Q: What does r²SCAN give for LuCoC2 (Amm2) (remark: doubtful)?
A: The Fermi velocity averaged over the Fermi surface is 2.512 10⁵ m/s.

Task: estimate the GGA-PBEsol result for SnAgPd₂ (#123) (on the lattice of Au2AgSn) (remark: doubtful).
Answer: Fermi velocity averaged over the Fermi surface 6.842 10⁵ m/s

Q: What does LDA give for 4H-Cu (P63/mmc) (remark: doubtful)?
A: The Fermi velocity averaged over the Fermi surface is 9.969 10⁵ m/s.

Task: estimate the LDA result for InZnMg₂ (#65).
Answer: Fermi velocity averaged over the Fermi surface 10.85 10⁵ m/s

Task: estimate the WC result for L12 AgPt₃ (+1.6% uniaxial strain along [001], other dimensions held).
Answer: Fermi velocity averaged over the Fermi surface 4.125 10⁵ m/s

Q: What does vdW-DF2 give for ordered TiSi₀.₅Ge₀.₅ (#10) (remark: doubtful)?
A: The Fermi velocity averaged over the Fermi surface is 3.004 10⁵ m/s.

Q: What does r²SCAN give for Al₂Zr (#191) (remark: doubtful)?
A: The Fermi velocity averaged over the Fermi surface is 6.856 10⁵ m/s.

Task: estimate the r2SCAN+D3(BJ) result for SrSbAs (#156) (on the lattice of BaSbAs) (remark: doubtful).
Answer: Fermi velocity averaged over the Fermi surface 5.560 10⁵ m/s

Task: estimate the LAK result for InZrSi₂ (#123) (remark: doubtful).
Answer: Fermi velocity averaged over the Fermi surface 6.714 10⁵ m/s

Q: What does SCAN+rVV10 give for PdTaGe (#187) (remark: doubtful)?
A: The Fermi velocity averaged over the Fermi surface is 3.316 10⁵ m/s.

Q: What does LDA give for LaAlSi (P-6m2) (on the lattice of LaAlGe) (remark: doubtful)?
A: The Fermi velocity averaged over the Fermi surface is 3.905 10⁵ m/s.

Q: What does GGA-PBEsol give for AuMoNb₂ (#225)?
A: The Fermi velocity averaged over the Fermi surface is 3.370 10⁵ m/s, the ħω_p (directional average) is 4.701 eV and the ρ0λ averaged over transport directions is 9.218 10⁻¹⁶ Ω m².

Task: estimate the SCAN result for Zn₂Pt (#139) (on the lattice of PtAu2) (remark: doubtful).
Answer: Fermi velocity averaged over the Fermi surface 9.433 10⁵ m/s

Task: estimate the optB88-vdW result for PtCoO2 (R-3m).
Answer: Fermi velocity averaged over the Fermi surface 5.342 10⁵ m/s

Q: What does LDA (VWN) give for RhGa3 (Pm-3m) (remark: doubtful)?
A: The Fermi velocity averaged over the Fermi surface is 4.245 10⁵ m/s.

Q: What does OFR2 give for Ga₂AlGe (#123) (remark: doubtful)?
A: The Fermi velocity averaged over the Fermi surface is 11.60 10⁵ m/s.

Task: estimate the GGA-PBEsol result for PtCa₂B (#160) (remark: doubtful).
Answer: Fermi velocity averaged over the Fermi surface 3.318 10⁵ m/s and ρλ along the c-axis 27.44 10⁻¹⁶ Ω m²

Q: What does vdW-DF3-opt1 give for TiS (#194)?
A: The Fermi velocity averaged over the Fermi surface is 2.706 10⁵ m/s.

Q: What does r2SCAN+SOC give for AlNb₂Zr (#123) (remark: doubtful)?
A: The Fermi velocity averaged over the Fermi surface is 3.546 10⁵ m/s.

Q: What does OFR2 give for L12 Pd₃Ti?
A: The Fermi velocity averaged over the Fermi surface is 2.235 10⁵ m/s.

Q: What does optB88-vdW give for SnAuPd (#107) (on the lattice of AgAuSn) (remark: doubtful)?
A: The Fermi velocity averaged over the Fermi surface is 8.252 10⁵ m/s.

Task: estimate the LDA (VWN) result for IrBaTe (#187) (remark: doubtful).
Answer: Fermi velocity averaged over the Fermi surface 3.515 10⁵ m/s

Task: estimate the MS0 result for CuAg (#129) (on the lattice of RhCu) (remark: doubtful).
Answer: Fermi velocity averaged over the Fermi surface 10.32 10⁵ m/s

Q: What does r²SCAN give for PtCd3 (P4/mmm) (remark: doubtful)?
A: The Fermi velocity averaged over the Fermi surface is 8.802 10⁵ m/s.

Task: estimate the r2SCAN+SOC result for ZrRuZn2 (P4/mmm) (on the lattice of ZrRuAu2) (remark: doubtful).
Answer: Fermi velocity averaged over the Fermi surface 4.389 10⁵ m/s

Task: estimate the LDA result for LaBa (#187) (remark: doubtful).
Answer: Fermi velocity averaged over the Fermi surface 2.591 10⁵ m/s

Q: What does OFR2 give for YRhC2 (Amm2) (remark: doubtful)?
A: The Fermi velocity averaged over the Fermi surface is 3.465 10⁵ m/s.

Q: What does AM05 give for FeS (#194) (remark: doubtful)?
A: The Fermi velocity averaged over the Fermi surface is 2.473 10⁵ m/s.

Q: What does r²SCAN give for TaW (#227) (on the lattice of WMo) (remark: doubtful)?
A: The Fermi velocity averaged over the Fermi surface is 7.374 10⁵ m/s.

Q: What does HSE give for CV₂ (#164) (-2.4% uniaxial strain along [11-20]) (remark: doubtful)?
A: The Fermi velocity averaged over the Fermi surface is 3.191 10⁵ m/s.

Q: What does BEEF-vdW give for Pt₃Ru (#47) (on the lattice of RuIr3) (remark: doubtful)?
A: The Fermi velocity averaged over the Fermi surface is 3.374 10⁵ m/s.

Q: What does r²SCAN give for Au₃Ge (#221) (remark: doubtful)?
A: The Fermi velocity averaged over the Fermi surface is 9.370 10⁵ m/s.